We ran optB88-vdW on InAlN2 (Cm) (+1.2% biaxial strain in the (100) plane) and found that its computed band gap Eg is 1.18 eV. In the lab, Al0.5In0.5N (alloy, wurtzite, P63mc) shows an optical gap of 2.56 eV (film, sputtered on sapphire, degenerate n-type 10^20-10^21 cm-3, Burstein-Moss shifted). We ran GFN1-xTB (tight binding) on SnSi2N4 (Imma) and found that its computed band gap Eg is 1.24 eV. We ran B3PW91 on B1 CaS and found that its computed band gap Eg is 4.29 eV. Experimentally, it has a band gap of 4.43 eV (NaCl type, single crystal, 2 K, indirect, X conduction band to Γ valence band). We ran r²SCAN on gray antimony (Sb) (+2.4% equibiaxial strain in (0001), other strain components zero) and found that its computed band gap Eg is 0.00 eV. Experiment gives unstrained Sb (amorphous) a band gap of 0.1 eV. We ran r²SCAN on SiO2 (Fddd) (+1% uniaxial strain along [100], other dimensions held) and found that its computed band gap Eg is 6.25 eV. When unstrained SiO2 (quartz, P3121) is measured, the band gap is 9.0 eV (approximate). We ran HSE06@PBE on ZnAl6SiN8 (Pm) and found that its computed band gap Eg is 4.84 eV. We ran GW (G₀W₀@LDA) on PbZrS3 (lead zirconium sulfide) (P4mm) and found that its computed band gap Eg is 2.13 eV. We ran LDA on ordered Zr0.5Ti0.5Cl4 (P2) (with the lattice vectors of HfZrCl8) and found that its computed band gap Eg is 2.36 eV. When ordered Sc0.5In0.25Al0.25N (Pmmm) (under biaxial strain of -0.75% in the (001) plane) is calculated with r2SCAN0, the computed band gap Eg is 3.01 eV. When Ba2RuTaO6 (barium ruthenium tantalum oxide) (P4/mmm) (under biaxial strain of +1% in the (001) plane) is calculated with GGA-PBEsol, the computed band gap Eg is 0.00 eV. We ran HSE06@PBE on Hf2N2S (P63/mmc) and found that its computed band gap Eg is 1.90 eV. We ran r2SCAN+rVV10 on Ti2CS2 (I4/mmm) (at 6 GPa) and found that its computed band gap Eg is 0.00 eV.